m-hafnium oxide, S–Y defect pair (SO–YHf), +3 charge state, on the oxygen site with 3 hafnium neighbors between 2.04 and 2.14 Å | r²SCAN | mean net Bader charge of 2 oxygen atoms located 3.1 Å from the center of the defect (algebraically higher of 2 site types there): -1.23 e | atoms-in-molecules (AIM) charge of one oxygen atom 3.2 Å from the defect's center: -1.36 e | ⟨q_Bader⟩ over 2 O atoms at 3.3 Å from the defect centre: -1.32 e | atoms-in-molecules (AIM) charge of one hafnium atom 3.4 Å from the defect's center: 2.59 e | atoms-in-molecules (AIM) charge of one oxygen atom 3.4 Å from the defect's center: -1.31 e | atoms-in-molecules (AIM) charge of one oxygen atom 3.8 Å from the defect's center: -1.35 e
a-InGaZnO4 (6.9 OH/nm²), band of the bend of OH bonded to two Zn (the highest in wavenumber of 3 such; one mode per cell) at the reacting site before the step O-MoO2Cl* + H2O → O-MoO2(OH)* + HCl (earlier: MoO2Cl2 binds at O-H and loses Cl as HCl), computational cell 1.2 nm² in area | PBEsol (remark: such values missed their lab check in r2SCAN+rVV10; one small patch, and a learned potential made the glass) | wave number (harmonic): 1011 cm-1
a-HfO2-coated a-InGaZnO4, O atom (bonded to 1 Zn at 2.06 Å and 3 In at 2.12 to 2.18 Å; 5.3 Å from the defect's centre; 4.7 Å into the amorphous InGaZnO4 from the other interface) at an O vacancy (charge +2; 6.3 Å into the amorphous InGaZnO4 from the interface) in a stack | HSE06 ΔSCF (remark: atoms' shifts narrowly missed their lab check; one small model of the interface; includes a wider rearrangement of the stack; atoms move off their sites) | O 1s BE shift vs. the same atom without the defect: 1.10 eV
reaction CH2CH(CH2)O* + O* → CH2CH(CH)O* + OH* on the Ir(100) surface | harmonic transition-state theory on RPBE//rev-vdW-DF2 | log10 of the forward reaction rate per site in s⁻¹ at unit coverages and 200 °C: 3.2 | log10 of the forward reaction rate per site in s⁻¹ at unit coverages and 300 °C: 4.9 | log10 of the forward reaction rate per site in s⁻¹ at unit coverages and 400 °C: 6.1 | log10 kb (s⁻¹ per site, unit coverages) at 300 °C: 4.4
amorphous Ga-Zn-O with Ga:Zn = 1:5, O atom (bonded to 1 Ga and 3 Zn at 1.93 to 2.07 Å), defect-free, melt-quenched sample 6 | r2SCAN with semicore states (remark: such values missed their lab check; a learned potential made the glass) | ¹⁷O quadrupole coupling C_Q (eQV_zz/h): 2.42 MHz
cubic cobalt (Fm-3m), (4 0 1) surface, vicinal to (100), no surface reconstruction | RPBE on rescaled PBEsol geometries (remark: not checked against measurements) | work function: 4.2 eV [experiment: Co (fcc, Fm-3m): work function = 5 eV]
triclinic Ge4SeS3 (P-1), Mg interstitial (Mg(i)), alloy with an ordered atomic arrangement | DD-RSH-CAM | r_min(Mg–S), charge state q = +2: 2.39 Å
SiO2(101) (α-cristobalite, 4.9 single silanols/nm²), band of the antisymmetric Hf-O stretch of OH bonded to Hf (one mode per cell) at the reacting site before the step Hf-O-H* + Ti(OMe)4 → Hf-O-Ti(OMe)3* + MeOH (earlier: HfCl4 binds at O-H and loses Cl as HCl, then H2O replaces the grafted group's Cl with OH, releasing HCl (three times)), computational cell 1.6 nm² in area | rev-vdW-DF2 (remark: not checked against measurements; less sure, as it couples to atoms that were held) | surface-normal component of the infrared intensity per cell: 0.4 km/mol
monoclinic zirconia, Sc–Si defect pair (ScZr–SiZr), charge -1, atom: O with 1 Si at 1.65 Å, 1 Zr at 2.22 Å and 1 Sc at 2.31 Å, 1.7 Å from the defect | HSE06 ΔSCF on r2SCAN geometries (remark: such values missed their lab check) | O 1s core-level shift relative to the same site in the perfect crystal: 0.47 eV | O 1s core-level binding energy shift relative to the average over O sites in the perfect crystal: 0.22 eV
CaF2(111), reaction Ca* + PMe3(g) → Ca(PMe3)* at a top Ca atom (originally bonded to 7 F), periodic surface cell, 1.52 nm² in area | RPBE//r2SCAN+rVV10 (remark: not checked against measurements) | reaction energy ΔE for taking up the ligand: -0.07 eV
the reaction CH3CH2I* → CH2CH2I* + H* on Ru(0001) precovered with 4.9 C2H5 per nm², 1.02 nm² cell | optB88-vdW//rev-vdW-DF2 (remark: not checked against measurements; an adsorbed state may be short-lived; the layer has a lower arrangement that the search missed; the search may have missed a lower arrangement of the layer) | reaction energy at infinite separation of the adsorbed species: 0.54 eV
one H sitting in an O vacancy of amorphous In-Hf oxide having In:Hf = 5:1, 10 sampled electron trap sites, EF at the CBM | DD-PBE0 (remark: a learned potential made the glass; not checked against measurements) | fraction of sites with stable charge state +1: 90 % | fraction of sites with stable charge state -1: 10 %